## hexagonal ruthenium metal (Ru) (space group P63/mmc, no. 194), Ti_Ru at the (10-11) CTB
PBEsol on r2SCAN geometries results
remark: not checked against measurements; the reference site may not be converged
E_seg at the tighter in-plane site of the fault, negative for binding: -0.024 eV
minimum segregation energy among sites near the fault, negative if attractive: -0.262 eV